HSE06 on r²SCAN geometries gives a Ga atom (bonded to 4 O at 1.83 to 1.88 Å) in amorphous InGaZnO$_{4}$ cooled from the melt at 3 K/ps (non-defective cell, melt-quench realization 2) (remark: such values missed their lab check; a learned potential made the glass) a quadrupole coupling C_Q of ⁷¹Ga of 23.6 MHz.